Simulation summary

At the r2SCAN level, CoLaGe (P4/nmm) shows a density of states within about 0.4 eV of the Fermi level of 0.644 states/eV per atom, a spin polarisation near the Fermi level of -17.12 % and a largest spin moment on one atom of 1.462 μB.
At the N12 level, Rh2Mg2Ge (C2/m) shows a density of states within about 0.4 eV of the Fermi level of 0.425 states/eV per atom.
According to HISS, WMo2Ti3Ge2Si (Amm2) has a density of states within about 0.4 eV of the Fermi level of 0.453 states/eV per atom, a shear modulus (Hill average) of 91.94 GPa, a Young's modulus (Hill average) of 240.4 GPa, a highest zone-centre vibration of the computed cell of 467.1 cm⁻¹, an energy of mixing from Ti3Mo3Ge2Si and Ti3W3Ge2Si in the P-62m structure of -1.893 meV/atom and a Poisson's ratio (Hill average) of 0.307.
According to HSE06, InGeSb (P213) (lattice fixed to that of AuGeSb) has a density of states within about 0.4 eV of the Fermi level of 0.473 states/eV per atom.
At the LDA level, ordered BaSn0.5Ge0.5 (C2) shows a density of states within about 0.4 eV of the Fermi level of 0.473 states/eV per atom.
According to PBEsol, Cu4Ni (I4/m) has a density of states within about 0.4 eV of the Fermi level of 0.505 states/eV per atom.
At the r2SCAN level, W3NbTi2N6 (R3) shows a density of states within about 0.4 eV of the Fermi level of 0.326 states/eV per atom.
At the PBEsol level, TaNbW2BC (P1) shows a density of states within about 0.4 eV of the Fermi level of 0.378 states/eV per atom, a shear modulus (Hill average) of 152.1 GPa, a Young's modulus (Hill average) of 384.7 GPa, a highest zone-centre vibration of the computed cell of 748.0 cm⁻¹, an energy of mixing from TaNbW2C2 and TaNbW2B2 in the Pm structure of -15.88 meV/atom and a Poisson's ratio (Hill average) of 0.265.
At the r2SCAN level, Zn2SrGeSi (Fmm2) shows a density of states within about 0.4 eV of the Fermi level of 0.174 states/eV per atom.
At the r2SCAN level, ordered Zr2As0.75P0.25 (I4mm) shows a density of states within about 0.4 eV of the Fermi level of 0.555 states/eV per atom, a highest zone-centre vibration of the computed cell of 306.9 cm⁻¹ and an energy of mixing from Zr2As and Zr2P in the P4/nmm structure of 3.649 meV/atom.
At the WC level, AlMoTi2C2 (P63mc) shows a density of states within about 0.4 eV of the Fermi level of 0.356 states/eV per atom.
According to PBEsol, Y3MgO (Pm-3m) has a density of states within about 0.4 eV of the Fermi level of 0.728 states/eV per atom, a shear modulus (Hill average) of 50.53 GPa, a Young's modulus (Hill average) of 123.3 GPa, a highest zone-centre vibration of the computed cell of 370.4 cm⁻¹, a Poisson's ratio (Hill average) of 0.220 and a longitudinal speed of sound in a polycrystal of 5.487 km/s.
According to r2SCAN+rVV10, AuAg2Pd6Mg3 (C2/m) (-0.8% equibiaxial strain in (001)) has a density of states within about 0.4 eV of the Fermi level of 0.341 states/eV per atom.
According to PBEsol, epsilon-Ti2N (P42/mnm) has a density of states within about 0.4 eV of the Fermi level of 0.504 states/eV per atom and a highest zone-centre vibration of the computed cell of 657.2 cm⁻¹.
According to HSE12, Ti3P4 (Pnma) has a density of states within about 0.4 eV of the Fermi level of 0.249 states/eV per atom.
At the HSE06 level, Cu10SnGe (C2/m) shows a density of states within about 0.4 eV of the Fermi level of 0.220 states/eV per atom.